Computed values

| Compound | Symmetry | Case | Theory | Remark | Result |
|---|---|---|---|---|---|
| mercury zinc telluride (Hg3Zn2Te5) | R3m | (11-20) slab, t_film = 4.5 Å | HSE06 | - | surface energy per unit area 0.12 J m⁻² |
| iron niobium fluoride (FeNbF6) | Fm-3m | neutral Fe_Nb, pure-element reservoirs, 32-atom supercell | r2SCAN | doubtful: the run may have ended in a false, metastable or unconverged electronic or spin state | formation energy 1.85 eV |
| Zr2Co2Sn intermetallic | Cmmm | (110) slab, t_film = 3.7 Å | LDA | doubtful | average DOS within approximately ±0.2 eV of the Fermi level 1.048 states/eV per atom |
| Ag4Cu5 | - | (001) film, about 12 Å thick ({531} on the underlying cubic axes) | optB88-vdW | - | average DOS within approximately ±0.2 eV of the Fermi level 0.290 states/eV per atom |